First-principles data

* monoclinic Ga₂BiSbS₄ [P2/m]: PET-OMat-S (machine-learned potential) energy of mixing from GaBiS2 and GaSbS2 in the R-3m structure 2.013 meV/atom
* orthorhombic Zr₂TiIr₂In₃ [Amm2]: HSE06 hybrid DFT density of states within about 0.2 eV of the Fermi level 0.199 states/eV per atom